Relaxed structures from a DFT study of Si on P's site at the Al core of the 30° Shockley partial in AlP (F-43m)

They can include metastable forms and reference structures, such as a clean host or a free molecule. Learned potentials proposed many of the starting structures, and made any amorphous part.

The defect in the perfect supercell (Al288P287Si, charge -1), relaxed in r2SCAN:
576
Lattice="20.1282 -18.9771 0 20.1282 18.9771 0 0 0 15.4947" pbc="T T T"
P 20.131 -16.604 0.001
Al 22.365 -15.815 0.001
P 15.656 -13.442 0.001
P 22.366 -13.442 0.001
Al 17.891 -12.653 0.001
Al 24.602 -12.651 0.001
P 11.182 -10.279 0.001
P 17.892 -10.28 0.001
P 24.601 -10.28 0.001
Al 13.419 -9.49 0.001
Al 20.129 -9.49 0.001
Al 26.839 -9.486 -0.001
P 13.419 -7.117 0.001
P 20.128 -7.118 0.001
P 26.839 -7.117 0.001
Al 8.946 -6.326 0.001
Al 15.655 -6.328 0.001
Al 22.366 -6.327 0
P 8.947 -3.954 0.001
P 15.655 -3.955 0.001
P 22.362 -3.954 0.001
P 29.052 -3.949 0.021
P 35.814 -3.95 0.009
Al 4.474 -3.163 0.001
Al 11.183 -3.164 0.001
Al 17.892 -3.165 0
Al 24.602 -3.166 -0.001
Al 31.307 -3.161 0.004
P 4.475 -0.791 0.001
P 11.183 -0.792 0.001
P 17.892 -0.793 0
P 24.602 -0.792 0.001
P 31.298 -0.772 0.021
P 38.026 -0.79 0.001
Al 0 -0.001 0.002
Al 6.71 -0.001 0.001
Al 13.42 -0.001 0.001
Al 20.13 -0.001 0
Al 26.844 -0.005 -0.001
P 6.711 2.37 0.001
P 13.42 2.37 0.001
P 20.129 2.371 0
P 26.838 2.371 0.001
P 33.547 2.371 0.001
Al 8.947 3.162 0.001
Al 15.657 3.161 0.001
Al 22.366 3.162 0
Al 29.076 3.162 -0.001
Al 35.781 3.16 -0.001
P 8.946 5.531 0.001
P 15.657 5.53 0.001
P 22.365 5.534 0
P 29.073 5.537 0.001
Al 11.184 6.326 0.001
Al 17.891 6.327 0.001
Al 24.601 6.325 0
Al 31.311 6.324 0
P 11.184 8.691 0
P 17.891 8.697 0
P 24.601 8.698 0
Al 13.426 9.479 0.011
Al 20.126 9.49 0.001
Al 26.837 9.489 0
P 13.425 11.83 0.009
P 20.128 11.861 0
P 26.838 11.861 0.001
Al 15.645 12.659 0.001
Al 22.362 12.652 0.001
P 22.369 15.024 0.001
Al 17.902 15.81 0.011
Al 19.008 -15.818 1.937
P 19.01 -13.444 1.938
P 25.721 -13.442 1.938
Al 14.536 -12.653 1.937
Al 21.246 -12.653 1.937
P 14.537 -10.28 1.938
P 21.246 -10.281 1.938
P 27.958 -10.278 1.937
Al 10.064 -9.489 1.937
Al 16.773 -9.49 1.938
Al 23.483 -9.489 1.937
P 10.064 -7.117 1.937
P 16.773 -7.118 1.937
P 23.482 -7.118 1.938
P 30.195 -7.114 1.934
Al 12.301 -6.327 1.937
Al 19.01 -6.328 1.937
Al 25.721 -6.325 1.936
Al 32.436 -6.318 1.927
P 5.594 -3.953 1.937
P 12.301 -3.955 1.937
P 19.008 -3.956 1.937
P 25.703 -3.954 1.945
Al 7.829 -3.163 1.937
Al 14.537 -3.164 1.937
Al 21.246 -3.165 1.937
Al 27.942 -3.166 1.941
Al 34.66 -3.172 1.927
P 1.123 -0.79 1.939
P 7.829 -0.791 1.938
P 14.538 -0.793 1.937
P 21.246 -0.792 1.937
P 27.952 -0.789 1.942
P 34.663 -0.794 1.935
Al 3.356 0 1.938
Al 10.065 0 1.938
Al 16.775 -0.002 1.937
Al 23.485 -0.002 1.936
Al 30.19 0.014 1.941
Al 36.897 -0.007 1.934
P 3.357 2.373 1.938
P 10.065 2.37 1.938
P 16.775 2.368 1.937
P 23.483 2.371 1.937
P 30.186 2.387 1.945
P 36.901 2.369 1.937
Al 5.593 3.164 1.938
Al 12.302 3.162 1.938
Al 19.011 3.162 1.937
Al 25.721 3.161 1.936
Al 32.428 3.161 1.936
P 12.302 5.531 1.938
P 19.011 5.534 1.937
P 25.719 5.535 1.937
P 32.428 5.536 1.938
Al 7.83 6.329 1.937
Al 14.541 6.318 1.942
Al 21.247 6.326 1.937
Al 27.956 6.327 1.937
P 14.544 8.682 1.945
P 21.247 8.697 1.937
P 27.955 8.7 1.937
Al 10.069 9.495 1.934
Al 16.773 9.49 1.939
Al 23.482 9.489 1.937
P 16.775 11.859 1.936
P 23.484 11.861 1.937
Al 19.008 12.651 1.939
Al 25.719 12.652 1.937
P 19.027 15.023 1.945
Al 21.255 15.813 1.942
P 32.423 -3.95 1.96
P 20.129 -16.606 3.874
Al 22.364 -15.815 3.874
P 15.654 -13.445 3.874
P 22.366 -13.443 3.874
Al 17.89 -12.655 3.874
Al 24.602 -12.651 3.874
P 11.182 -10.279 3.875
P 17.891 -10.282 3.874
P 24.603 -10.279 3.874
Al 13.418 -9.49 3.874
Al 20.128 -9.491 3.874
Al 26.841 -9.486 3.873
P 13.418 -7.117 3.874
P 20.127 -7.119 3.875
P 26.839 -7.115 3.874
Al 8.946 -6.326 3.874
Al 15.655 -6.328 3.874
Al 22.364 -6.327 3.875
Al 29.08 -6.322 3.871
P 8.948 -3.954 3.874
P 15.654 -3.956 3.874
P 22.356 -3.955 3.877
P 29.07 -3.951 3.876
P 35.785 -3.954 3.873
Al 4.478 -3.162 3.876
Al 11.184 -3.163 3.874
Al 17.891 -3.166 3.873
Al 24.593 -3.164 3.878
Al 31.315 -3.166 3.88
P 4.476 -0.79 3.875
P 11.184 -0.792 3.874
P 17.892 -0.794 3.873
P 24.598 -0.79 3.876
P 31.306 -0.789 3.876
P 38.02 -0.793 3.874
Al 6.711 0.001 3.875
Al 13.42 -0.001 3.874
Al 20.129 -0.001 3.873
Al 26.837 0 3.875
Al 33.545 -0.007 3.871
P 6.712 2.373 3.875
P 13.421 2.369 3.875
P 20.129 2.37 3.874
P 26.835 2.375 3.876
P 33.545 2.37 3.874
Al 8.948 3.165 3.874
Al 15.658 3.158 3.876
Al 22.365 3.162 3.873
Al 29.071 3.17 3.878
Al 35.781 3.158 3.873
P 8.948 5.535 3.874
P 15.66 5.527 3.878
P 22.365 5.535 3.873
P 29.071 5.543 3.877
Al 11.185 6.329 3.874
Al 17.893 6.325 3.875
Al 24.601 6.326 3.873
Al 31.31 6.325 3.875
P 11.184 8.698 3.874
P 17.894 8.695 3.875
P 24.601 8.698 3.874
Al 13.423 9.49 3.874
Al 20.129 9.488 3.875
Al 26.837 9.49 3.873
P 13.419 11.859 3.873
P 20.131 11.859 3.875
P 26.838 11.862 3.874
Al 15.655 12.652 3.873
Al 22.365 12.651 3.875
P 22.373 15.023 3.878
Al 17.891 15.81 3.874
Al 20.126 18.974 3.874
Al 19.008 -15.818 5.811
P 19.01 -13.444 5.811
P 25.721 -13.442 5.811
Al 14.536 -12.655 5.811
Al 21.246 -12.653 5.811
P 14.536 -10.281 5.811
P 21.247 -10.281 5.811
P 27.958 -10.278 5.811
Al 10.064 -9.488 5.811
Al 16.773 -9.492 5.811
Al 23.485 -9.489 5.811
P 10.064 -7.116 5.811
P 16.772 -7.119 5.811
P 23.483 -7.117 5.811
P 30.194 -7.114 5.811
Al 12.301 -6.327 5.811
Al 19.009 -6.328 5.811
Al 25.722 -6.325 5.811
Al 32.434 -6.325 5.811
P 5.598 -3.953 5.811
P 12.301 -3.955 5.811
P 19.004 -3.956 5.811
P 25.714 -3.953 5.811
P 32.429 -3.954 5.811
Al 7.832 -3.162 5.811
Al 14.537 -3.165 5.811
Al 21.24 -3.164 5.811
Al 27.956 -3.164 5.811
Al 34.666 -3.169 5.811
P 1.12 -0.791 5.811
P 7.83 -0.79 5.811
P 14.538 -0.793 5.811
P 21.244 -0.792 5.811
P 27.953 -0.789 5.811
P 34.663 -0.793 5.811
Al 3.354 -0.001 5.811
Al 10.066 0.001 5.811
Al 16.776 -0.004 5.811
Al 23.481 0 5.811
Al 30.193 0 5.811
Al 36.899 -0.006 5.811
P 3.356 2.372 5.811
P 10.066 2.372 5.811
P 16.777 2.365 5.811
P 23.48 2.373 5.811
P 30.189 2.376 5.811
P 36.901 2.369 5.811
Al 5.592 3.164 5.811
Al 12.303 3.164 5.811
Al 19.012 3.161 5.811
Al 25.718 3.164 5.811
Al 32.428 3.159 5.811
P 12.302 5.534 5.811
P 19.012 5.532 5.811
P 25.718 5.537 5.811
P 32.428 5.534 5.811
Al 7.83 6.329 5.811
Al 14.54 6.325 5.811
Al 21.248 6.325 5.811
Al 27.953 6.332 5.811
P 14.54 8.695 5.811
P 21.249 8.696 5.811
P 27.954 8.704 5.811
Al 10.068 9.493 5.811
Al 16.775 9.489 5.811
Al 23.484 9.488 5.811
P 16.775 11.86 5.811
P 23.486 11.86 5.811
Al 19.009 12.65 5.811
Al 25.72 12.652 5.811
P 19.014 15.023 5.811
Al 21.247 15.813 5.811
P 20.129 -16.606 7.748
Al 22.364 -15.815 7.748
P 15.654 -13.445 7.748
P 22.366 -13.443 7.748
Al 17.89 -12.655 7.748
Al 24.602 -12.651 7.748
P 11.182 -10.279 7.748
P 17.891 -10.282 7.748
P 24.603 -10.279 7.748
Al 13.418 -9.49 7.748
Al 20.128 -9.491 7.748
Al 26.841 -9.486 7.749
P 13.418 -7.117 7.748
P 20.127 -7.119 7.748
P 26.839 -7.115 7.748
Al 8.946 -6.326 7.748
Al 15.655 -6.328 7.748
Al 22.365 -6.327 7.748
P 8.948 -3.954 7.748
P 15.654 -3.956 7.748
P 22.356 -3.955 7.746
P 29.07 -3.951 7.747
Al 4.477 -3.163 7.747
Al 11.184 -3.163 7.748
Al 17.891 -3.166 7.749
Al 24.593 -3.163 7.744
Al 31.315 -3.166 7.743
P 4.476 -0.79 7.747
P 11.184 -0.792 7.748
P 17.892 -0.794 7.749
P 24.598 -0.79 7.747
P 31.306 -0.789 7.747
P 38.02 -0.793 7.749
Al 6.711 0.001 7.748
Al 13.42 -0.001 7.748
Al 20.129 -0.001 7.749
Al 26.837 0 7.748
P 6.712 2.373 7.748
P 13.421 2.369 7.747
P 20.129 2.37 7.749
P 26.835 2.375 7.747
P 33.545 2.37 7.748
Al 8.948 3.165 7.748
Al 15.658 3.158 7.747
Al 22.365 3.162 7.749
Al 29.071 3.17 7.745
Al 35.781 3.158 7.749
P 8.948 5.535 7.748
P 15.66 5.527 7.745
P 22.365 5.535 7.749
P 29.071 5.543 7.746
Al 11.185 6.329 7.748
Al 17.893 6.325 7.748
Al 24.601 6.326 7.749
Al 31.31 6.325 7.748
P 11.184 8.698 7.749
P 17.894 8.695 7.747
P 24.601 8.698 7.749
Al 13.423 9.49 7.749
Al 20.129 9.488 7.747
Al 26.837 9.49 7.749
P 13.419 11.859 7.75
P 20.131 11.859 7.747
P 26.838 11.862 7.749
Al 15.655 12.652 7.75
Al 22.365 12.651 7.748
P 22.373 15.023 7.745
Al 17.891 15.81 7.749
Al 20.126 18.974 7.748
Al 29.08 -6.322 7.752
P 35.785 -3.954 7.75
Al 33.545 -0.007 7.752
Al 19.008 -15.818 9.685
P 19.01 -13.444 9.685
P 25.721 -13.442 9.685
Al 14.536 -12.653 9.685
Al 21.246 -12.653 9.685
P 14.537 -10.28 9.684
P 21.246 -10.281 9.684
P 27.958 -10.278 9.685
Al 10.064 -9.489 9.685
Al 16.773 -9.49 9.685
Al 23.483 -9.489 9.685
P 10.064 -7.117 9.685
P 16.773 -7.118 9.685
P 23.482 -7.118 9.684
P 30.195 -7.114 9.688
Al 12.301 -6.327 9.685
Al 19.01 -6.328 9.685
Al 25.721 -6.325 9.687
Al 32.436 -6.318 9.695
P 5.594 -3.953 9.685
P 12.301 -3.955 9.685
P 19.008 -3.956 9.685
P 25.703 -3.954 9.677
P 32.423 -3.95 9.663
Al 7.829 -3.163 9.685
Al 14.537 -3.164 9.685
Al 21.246 -3.165 9.686
Al 27.942 -3.166 9.682
Al 34.66 -3.172 9.695
P 1.123 -0.79 9.684
P 7.829 -0.791 9.684
P 14.538 -0.793 9.685
P 21.246 -0.792 9.685
P 27.952 -0.789 9.681
P 34.663 -0.794 9.688
Al 3.356 0 9.684
Al 10.065 0 9.684
Al 16.775 -0.002 9.685
Al 23.485 -0.002 9.686
Al 30.19 0.014 9.682
Al 36.897 -0.007 9.689
P 3.357 2.373 9.684
P 10.065 2.37 9.684
P 16.775 2.369 9.685
P 23.483 2.371 9.685
P 30.186 2.387 9.677
P 36.901 2.369 9.686
Al 5.593 3.164 9.685
Al 12.302 3.162 9.684
Al 19.011 3.162 9.686
Al 25.721 3.161 9.686
Al 32.428 3.161 9.687
P 12.302 5.531 9.684
P 19.011 5.534 9.685
P 25.719 5.535 9.685
P 32.428 5.536 9.684
Al 7.83 6.329 9.685
Al 14.541 6.318 9.681
Al 21.247 6.326 9.686
Al 27.956 6.327 9.686
P 14.544 8.682 9.677
P 21.247 8.697 9.686
P 27.955 8.7 9.685
Al 10.069 9.495 9.689
Al 16.773 9.49 9.684
Al 23.482 9.489 9.686
P 16.775 11.859 9.686
P 23.484 11.861 9.685
Al 19.008 12.651 9.684
Al 25.719 12.652 9.685
P 19.027 15.023 9.677
Al 21.255 15.813 9.681
P 20.131 -16.604 11.621
Al 22.365 -15.815 11.621
P 15.656 -13.442 11.621
P 22.366 -13.442 11.621
Al 17.891 -12.653 11.622
Al 24.602 -12.651 11.621
P 11.182 -10.279 11.622
P 17.892 -10.28 11.621
P 24.601 -10.28 11.621
Al 13.419 -9.49 11.622
Al 20.129 -9.49 11.622
Al 26.839 -9.486 11.623
P 13.419 -7.117 11.622
P 20.128 -7.118 11.622
P 26.839 -7.117 11.621
Al 8.946 -6.326 11.622
Al 15.655 -6.328 11.622
Al 22.366 -6.327 11.622
Al 29.082 -6.318 11.631
P 8.947 -3.954 11.622
P 15.655 -3.955 11.622
P 22.362 -3.954 11.622
P 29.052 -3.949 11.602
P 35.814 -3.95 11.614
Al 4.474 -3.163 11.622
Al 11.183 -3.164 11.622
Al 17.892 -3.165 11.622
Al 24.602 -3.166 11.623
Al 31.307 -3.161 11.619
P 4.475 -0.791 11.621
P 11.183 -0.792 11.622
P 17.893 -0.793 11.622
P 24.602 -0.792 11.622
P 31.298 -0.772 11.602
P 38.026 -0.79 11.622
Al 0 -0.001 11.621
Al 6.71 -0.001 11.621
Al 13.42 -0.001 11.622
Al 20.13 -0.001 11.622
Al 26.844 -0.005 11.623
Al 33.542 -0.01 11.631
P 6.71 2.371 11.621
P 13.42 2.37 11.622
P 20.129 2.371 11.622
P 26.838 2.371 11.622
P 33.547 2.371 11.621
Al 8.947 3.162 11.621
Al 15.657 3.161 11.622
Al 22.366 3.162 11.622
Al 29.076 3.162 11.623
Al 35.781 3.16 11.623
P 8.946 5.531 11.621
P 15.657 5.53 11.621
P 22.365 5.534 11.622
P 29.073 5.537 11.622
Al 11.184 6.326 11.621
Al 17.891 6.327 11.622
Al 24.601 6.325 11.622
Al 31.311 6.324 11.622
P 11.184 8.691 11.622
P 17.891 8.697 11.622
P 24.601 8.698 11.622
Al 13.426 9.479 11.612
Al 20.126 9.49 11.622
Al 26.837 9.489 11.622
P 13.425 11.83 11.614
P 20.128 11.861 11.622
P 26.838 11.861 11.622
Al 15.645 12.658 11.622
Al 22.362 12.652 11.622
P 22.369 15.024 11.621
Al 17.902 15.81 11.612
Al 19.015 -15.809 13.558
P 19.014 -13.437 13.558
P 25.716 -13.448 13.558
Al 14.536 -12.654 13.558
Al 21.249 -12.649 13.558
P 14.537 -10.28 13.558
P 21.248 -10.278 13.558
P 27.947 -10.294 13.558
Al 10.064 -9.49 13.559
Al 16.773 -9.491 13.558
Al 23.485 -9.487 13.558
P 10.064 -7.117 13.558
P 16.773 -7.118 13.558
P 23.484 -7.116 13.559
P 30.183 -7.146 13.559
Al 12.301 -6.327 13.558
Al 19.011 -6.328 13.558
Al 25.724 -6.325 13.559
Al 32.43 -6.334 13.558
P 5.594 -3.953 13.559
P 12.301 -3.955 13.558
P 19.009 -3.955 13.558
P 25.719 -3.953 13.559
Si 32.429 -3.954 13.558
Al 7.829 -3.163 13.558
Al 14.537 -3.164 13.558
Al 21.247 -3.165 13.559
Al 27.968 -3.171 13.559
Al 34.673 -3.161 13.558
P 1.121 -0.791 13.559
P 7.829 -0.791 13.558
P 14.538 -0.793 13.558
P 21.247 -0.792 13.559
P 27.959 -0.793 13.559
P 34.69 -0.772 13.559
Al 3.354 -0.002 13.558
Al 10.065 0 13.558
Al 16.775 -0.002 13.559
Al 23.486 -0.003 13.559
Al 30.204 -0.009 13.559
Al 36.906 0.012 13.559
P 3.355 2.37 13.558
P 10.065 2.37 13.558
P 16.775 2.369 13.559
P 23.484 2.371 13.559
P 30.191 2.372 13.559
P 36.912 2.385 13.559
Al 5.59 3.16 13.558
Al 12.302 3.163 13.558
Al 19.011 3.162 13.559
Al 25.722 3.16 13.559
Al 32.429 3.158 13.559
P 12.302 5.532 13.559
P 19.01 5.534 13.559
P 25.72 5.535 13.559
P 32.429 5.534 13.559
Al 7.824 6.319 13.558
Al 14.539 6.325 13.559
Al 21.246 6.326 13.559
Al 27.956 6.326 13.559
P 14.538 8.69 13.559
P 21.246 8.698 13.559
P 27.955 8.699 13.559
Al 10.054 9.48 13.559
Al 16.769 9.493 13.559
Al 23.481 9.489 13.559
P 16.771 11.862 13.559
P 23.483 11.861 13.559
Al 19.003 12.654 13.559
Al 25.718 12.652 13.559
P 19.017 15.025 13.559
Al 21.247 15.812 13.559
Al 29.082 -6.318 15.486
Al 33.541 -0.01 15.486
